First-principles data

formula & method & remark & electronic reaction energy [eV] & reaction free energy with each gas at 1 bar (200 °C) [eV] & reaction free energy with each gas at 1 bar (300 °C) [eV] & reaction free energy with each gas at 1 bar (400 °C) [eV] \\
\hline
reaction Mo(N(CH3)2)4(g) + 2 CH3CH(CH3)OH(g) → Mo(s) + 2 CH3C(CH3)O(g) + 4 HN(CH3)2(g) & optB88-vdW//rev-vdW-DF2 & this method missed its lab check, putting depositions too far uphill & 0.07 & -2.43 & -2.92 & -3.41 \\
reaction Ru(EtCp)2(g) + 37 O3(g) → Ru(s) + 14 CO2(g) + 37 O2(g) + 9 H2O(g) & RPBE//rev-vdW-DF2 & this method missed its lab check, putting depositions too far uphill & -129.84 & -144.52 & -147.71 & -150.82 \\